DFT results

compound & symmetry & case & method & remark & result & experiment \\
\hline
Sr2CuGaO3S & P4/nmm & (100) surface, 7.7 Å film & MACE-MPA-0+D3(BJ) (machine-learned potential) & - & surface energy σ 1.1 J/m^2 & - \\
InGaAlSb3 & No. 156 & neutral vacancy on the In sublattice (site 2 of 2), 36-atom cell & r²SCAN+D3(BJ)-ATM & doubtful: the moment doesn't fit the electron count, so bands are partly filled on this k-mesh & total magnetic moment per cell 0.778 Bohr magnetons; maximum local spin moment 0.139 Bohr magnetons & - \\
Nb6FeAs2 & No. 189 & - & SevenNet-0 (machine-learned potential) & - & elastic stiffness coefficient c44 22.26 GPa; polycrystalline Poisson's ratio ν (Hill average) 0.425; longitudinal wave speed cL in a polycrystal 4.989 km/s; polycrystalline transverse sound velocity 1.804 km/s; θD from elastic constants 238.9 K & - \\
K4Au7Ge2 & No. 166 & Si incorporated on the Ge sublattice, 1 in 4 & N12 & - & electronic density of states near the Fermi level (within about 0.4 eV) 0.243 states/eV per atom & - \\
Sc2InAl3N6 & No. 164 & Si incorporated on the Al sublattice (site 2 of 2), 1 in 12 & DFT (LDA) & doubtful: it includes the strain energy of another functional's geometry & energy of substitution 1.7 eV & - \\
Mg3CoF8 & No. 12 & - & r²SCAN+rVV10 & - & magnetization M 0.2 Bohr magnetons per atom & - \\
Fe3AlSi2(110) & No. 123 & 3.9 Å film & DFT (r2SCAN) & - & magnetization M 1.1 Bohr magnetons per atom & - \\
Pt4Sn(100) & No. 87 & 9.4 Å film & hybrid DFT (HSE06) & - & E_vac − EF 5.0 eV & - \\
Mg2GeSe4 & No. 121 & - & DFT-PBEsol & - & calculated electronic band gap 2.0 eV & Mg2GeSe4 (orthorhombic, Pnma): band gap = 2.02 eV (single crystal) \\
6R-TaS2 & - & Ge incorporated on the S sublattice (site 3 of 4), 1 in 16 & r²SCAN+D3(BJ) & - & a-axis lattice constant 3.310 Å; c-axis length 36.04 Å; average of the 3 shortest interatomic distances from the doping site 2.834 Å; change in average atomic volume -1.118 % & - \\
CaPdAlSi2 & No. 119 & As incorporated on the Si sublattice, 1 in 18 & DFT (r2SCAN) & - & energy of substitution 0.0 eV & - \\
MgY3Sc3Se8 & No. 166 & neutral vacancy on the Se sublattice (6-fold site), 30-atom cell & hybrid DFT (HSE06) & - & electronic density of states near the Fermi level (within about 0.4 eV) 0.272 states/eV per atom & - \\
ZnIn2SSe3 & No. 1 & neutral vacancy on the S sublattice, 35-atom cell & hybrid DFT (HSE06) & - & mean outward NN displacement Δr around the defect -0.066 Å; maximum atomic displacement in the host lattice 0.659 Å & - \\
AgFeZr2F11 & C2/m & Lu substituting for Zr, 1 in 4 & WC & - & calculated electronic gap between occupied and empty levels 0.000 eV & - \\
Zn2SeTe & No. 122 & - & N12-SX & - & calculated lowest direct band-gap energy E_dir 2.163 eV; hole effective mass (harmonic mean over directions) 0.320 m_e & ZnSe0.5Te0.5 (alloy, F-43m): band gap = 2.12 eV \\
Cu2ZnSiSe2Te2 & No. 5 & B incorporated on the Si sublattice, 1 in 4 & DFT (LDA) & - & calculated widest gap in the density of states around EF 0.520 eV; calculated electronic gap between occupied and empty levels 0.000 eV & - \\